DFT results

AlSiP3 (Pnma) by PBEsol+D3(BJ) (remark: doubtful: it includes the strain energy of another functional's geometry) => E_f -0.3 eV per atom
NbPd (P4/mmm, no. 123), (101) face, 13.8 Å slab by HSE (remark: doubtful: it includes the strain energy of another functional's geometry) => surface formation energy 2.2 J/m2
Sc3Sb2S (P-3m1, no. 164), (11-20) face, 3.9 Å slab by r²SCAN+SOC (remark: doubtful: it includes the strain energy of another functional's geometry) => surface formation energy 0.9 J/m2
MgPdGa (Pnma), (100) surface, 8.7 Å film by r²SCAN+rVV10+SOC (remark: doubtful: it includes the strain energy of another functional's geometry) => surface formation energy 1.4 J/m2
KAuTe2 (P4/mbm, no. 127), (100) face, 12.1 Å slab by WC => calculated direct band gap 0.993 eV
Rb2As2SSe3 (P1, no. 1), S(i)^{×}, pure-element reservoirs, 32-atom supercell by LDA (remark: doubtful: it includes the strain energy of another functional's geometry) => E_f -0.1 eV
Cd5S3SeTe (Imm2, no. 44) by MACE-MPA-0+D3(BJ) (machine-learned potential) => wavenumber of the lowest-lying optical phonon at the Brillouin zone centre (negative if imaginary) 24.87 cm-1
PtCuTe4 (P2/m, no. 10) by vdW-DF-C09 => density of states within about 0.4 eV of the Fermi energy 0.507 states/eV per atom